Calculated properties

chalcopyrite silver indium telluride, based on the r²SCAN-rVV10 crystal structure
functional: evGW0
calculated E<sub>g</sub>^dir: 1.20 eV
expt.: smallest direct gap 1.12 eV (300 K, absorption)